Sr2SiN2Cl2 (C2/m) by GGA-PBE => hole mass (harmonic mean over directions) 2.071 m_e, shear modulus (Hill average) 15.61 GPa, Young's modulus (Hill average) 41.13 GPa, Poisson's ratio (Hill average) 0.317, longitudinal speed of sound in a polycrystal 4.346 km/s
InAlGe (P63/mmc) by GGA-PBE (remark: doubtful: it relaxed to a cell whose proportions differ from the given one's by over 8%) => volume 24.3 Å³ per atom
LiBiO3 (R-3) by r²SCAN => lowest optical phonon at the zone centre (negative if imaginary) 90.76 cm⁻¹, mean electronic relative permittivity 4.476, long-wavelength refractive index (mean over directions) 2.116
Hf4RuN5 (I4/mmm) by GGA-PBEsol => density of states within about 0.2 eV of the Fermi level 0.341 states/eV per atom